Calculated properties

Q: What does G0W0@r2SCAN give for Ca2BeN2 (I4/mmm)?
A: The electron energy at the onset of rapid impact ionization from G0W0 is 6.73 eV, the calculated G0W0 band gap used for the impact ionization rates is 2.41 eV, the onset of fast hole impact ionization (II) in one-shot GW is 13.0 eV and the electron lifetime τ(E$_c$ + 15 eV) from G_0W_0 is 0.58 fs.

Q: What does r²SCAN give for orthorhombic Os$_2$Sn$_3$ (Pbcn, #60)?
A: The volume per atom is 19 Å³/atom.

Task: estimate the r2SCAN+U result for Li4CrCl6F (R3m).
Answer: bulk modulus B 23 GPa

Q: What does r²SCAN give for the (211) surface of tetragonal TiW$_8$ (I4/mmm, #139)?
A: The surface formation energy is 3.7 J/m².